crystal; space group; method; result
monoclinic Cs3Cr2SnCl9; C2; r²SCAN+U+rVV10; atomic volume 28.4 A^3/atom
orthorhombic Sn4OF6; P212121; DFT-r2SCAN; splitting of the top two valence bands 0.00 eV